Computed values

When monoclinic La2YTl3Se6 [C2/m] is calculated with HSE (remark: doubtful: it includes the strain energy of another functional's geometry), the excess enthalpy over a mechanical mixture of R-3m LaTlSe2 and R-3m YTlSe2 is 4.436 meV/atom.